Within ωB97X-D3(BJ), the transition state of the gas-phase ligand exchange WH3Cl3 + SiH4 → WH4Cl2 + SiH3Cl (singlet path) is found to have a forming Si–Cl bond length of 2.34 Å and a Mayer's bond order for the nascent silicon-chlorine bond of 0.63.